DFT results

SevenNet-0 (machine-learned potential) run on Y₃ScGe₄ in Cm finished: S-wave velocity of the polycrystalline material = 1.962 km/s, Debye temperature from elastic constants = 234.5 K
GGA-PBEsol run on Cs₂YSbTe₄ in P2/m finished: S-wave velocity of the polycrystalline material = 1.737 km/s, Debye temperature from elastic constants = 170.9 K
PET-OMAD-S (machine-learned potential) run on LiAgAl₂Se₃Te in P1 finished: S-wave velocity of the polycrystalline material = 1.936 km/s, Debye temperature from elastic constants = 221.5 K
MACE-MPA-0 (machine-learned potential) run on Al4Ga2SbAs5 in R3 finished: S-wave velocity of the polycrystalline material = 2.750 km/s, Debye temperature from elastic constants = 314.8 K
MACE-MPA-0 (machine-learned potential) run on Sr2Ni4Si3Ge in Amm2 finished: S-wave velocity of the polycrystalline material = 2.801 km/s, Debye temperature from elastic constants = 357.2 K
r²SCAN run on GeSn₂SiO₈ in Cmm2 finished: S-wave velocity of the polycrystalline material = 4.535 km/s, Debye temperature from elastic constants = 691.3 K
GGA-PBEsol run on Au10CoNi in I4/mmm (remark: not the ground state) finished: S-wave velocity of the polycrystalline material = 1.324 km/s, Debye temperature from elastic constants = 177.6 K
MACE-MPA-0 (machine-learned potential) run on MgCdSn₂O₆ in Pm finished: S-wave velocity of the polycrystalline material = 2.543 km/s, Debye temperature from elastic constants = 347.9 K
DFT-LDA run on Zn₄S₂SeTe in Cm finished: S-wave velocity of the polycrystalline material = 2.462 km/s, Debye temperature from elastic constants = 294.8 K
PET-OMAD-S (machine-learned potential) run on CsRbAlGaS₄ in C2 finished: S-wave velocity of the polycrystalline material = 1.560 km/s, Debye temperature from elastic constants = 168.4 K
GGA-PBEsol run on Ca2PtGaO6 in R-3 finished: S-wave velocity of the polycrystalline material = 2.513 km/s, Debye temperature from elastic constants = 377.8 K
SevenNet-0 (machine-learned potential) run on BaSr₂SnO in P4/mmm finished: S-wave velocity of the polycrystalline material = 2.022 km/s, Debye temperature from elastic constants = 216.7 K
GGA-PBEsol run on BaCaSiBi in Pmmm finished: S-wave velocity of the polycrystalline material = 1.942 km/s, Debye temperature from elastic constants = 207.7 K
rev-vdW-DF2 run on RbTlCuAuI₄ in C2 finished: S-wave velocity of the polycrystalline material = 0.837 km/s, Debye temperature from elastic constants = 82.75 K
DFT-LDA run on Ni₄Al₃Ge in Im-3m finished: S-wave velocity of the polycrystalline material = 3.160 km/s, Debye temperature from elastic constants = 467.8 K
PET-OMat-S (machine-learned potential) run on Mg2Hf5Zr3Zn2 in Imm2 finished: S-wave velocity of the polycrystalline material = 1.944 km/s, Debye temperature from elastic constants = 232.3 K
GGA-PBEsol run on CsRbGa2S4 in C2 finished: S-wave velocity of the polycrystalline material = 1.485 km/s, Debye temperature from elastic constants = 160.2 K
MACE-MPA-0 (machine-learned potential) run on Zn2Cd2SSeTe2 in Fmm2 finished: S-wave velocity of the polycrystalline material = 1.825 km/s, Debye temperature from elastic constants = 198.7 K
PET-OMat-S (machine-learned potential) run on V₃Mo₃Ni₂ in R32 finished: S-wave velocity of the polycrystalline material = 3.194 km/s, Debye temperature from elastic constants = 446.0 K
r²SCAN run on Gd₃RbNa₂S₆ in C2/m finished: S-wave velocity of the polycrystalline material = 2.524 km/s, Debye temperature from elastic constants = 284.1 K
MACE-MPA-0 (machine-learned potential) run on Rb₃Cr₃SeS₅ in Cm finished: S-wave velocity of the polycrystalline material = 2.696 km/s, Debye temperature from elastic constants = 316.3 K
GGA-PBEsol run on Cs₂HfBr₄I₂ in I4/mmm finished: S-wave velocity of the polycrystalline material = 1.099 km/s, Debye temperature from elastic constants = 108.4 K
MEAM (force field) run on Co₄MnFe₃ in Im-3m finished: S-wave velocity of the polycrystalline material = 3.002 km/s, Debye temperature from elastic constants = 443.4 K
GGA-PBEsol run on YGaAl₂N₄ in Pmm2 finished: S-wave velocity of the polycrystalline material = 3.680 km/s, Debye temperature from elastic constants = 532.9 K
HISS+SOC run on Al₂S₂Se in Cc finished: S-wave velocity of the polycrystalline material = 2.902 km/s, Debye temperature from elastic constants = 334.9 K
HSE run on AlRuGa in Pmmm finished: S-wave velocity of the polycrystalline material = 3.470 km/s, Debye temperature from elastic constants = 451.2 K
GGA-PBEsol run on PbTiSe₃ in P-1 finished: S-wave velocity of the polycrystalline material = 1.442 km/s, Debye temperature from elastic constants = 166.6 K
HSE run on MgAg₂SiSe₄ in Pmn2₁ finished: S-wave velocity of the polycrystalline material = 1.799 km/s, Debye temperature from elastic constants = 205.1 K
GGA-PBEsol run on Ga2SiO5 in Pnnm finished: S-wave velocity of the polycrystalline material = 3.907 km/s, Debye temperature from elastic constants = 571.4 K
GGA-PBEsol run on NaSbTi2O6 in C2/m finished: S-wave velocity of the polycrystalline material = 3.197 km/s, Debye temperature from elastic constants = 433.5 K
SevenNet-0 (machine-learned potential) run on AgMgZnGaS4 in I-4 finished: S-wave velocity of the polycrystalline material = 2.334 km/s, Debye temperature from elastic constants = 279.0 K
r²SCAN run on Ba₂CaBi₂ in P-3m1 finished: S-wave velocity of the polycrystalline material = 1.202 km/s, Debye temperature from elastic constants = 114.7 K